* ordered W₀.₅Mo₀.₅Ge₂ (Cmmm): OFR2 calculated energy gap 0.00 eV
* Co1 Cu5 (P4/mmm): hybrid DFT (HSE06) calculated energy gap 0.00 eV
* Co2 In3 Ti3 (P6̄2m), on the lattice of Zr3Co2In3: hybrid DFT (HSE06) calculated energy gap 0.00 eV
* Cd1 Mg2 O4 Zn1 (P4mm), -4.5% biaxial strain in the (001) plane, other dimensions held: HLE17 calculated energy gap 1.61 eV